DFT results

Compound, Space group, Functional, Remark, Formation energy from the elements [eV per atom]
orthorhombic Co1 Ge2 Ir1 Ti2, "Pmc21, orthorhombic", mBEEF, -, -0.73
orthorhombic K1 Rb1 S1, "Pnma, orthorhombic", HSE, doubtful: it includes the strain energy of another functional's geometry, -1.10
tetragonal Si10 Ta1 V2 W2, "I4/mmm, tetragonal", MACE-MPA-0 (machine-learned potential), -, -0.41
Ba2FeH6, Fm-3m, r²SCAN, -, -0.54
tetragonal Ge3 Pd4 Ti1, "I4/mmm, tetragonal", PET-OMat-S (machine-learned potential), -, -0.40
orthorhombic Mo5 Ti3, "Cmmm, orthorhombic", r²SCAN, -, -0.06
monoclinic Mo2 Nb1 Pt1 Te8, "P2/m, monoclinic", r²SCAN+rVV10, -, -0.18
tetragonal B2 Fe1 W2, "P4/mbm, tetragonal", DFT-LDA, doubtful: it includes the strain energy of another functional's geometry, -0.45
tetragonal Mn2 Pd9 Zr1, "P4/mmm, tetragonal", WC, doubtful: it includes the strain energy of another functional's geometry, -0.43
rhombohedral Co1 Pd1 Pt2 Sc4, "R-3m, rhombohedral", GGA-PBEsol, -, -0.93
hexagonal Mo3 Ni1 Ru2, "P-6m2, hexagonal", GGA-PBEsol, -, 0.09
triclinic As3 In4 P1 Rb4, "P1, triclinic", HSE, -, -0.48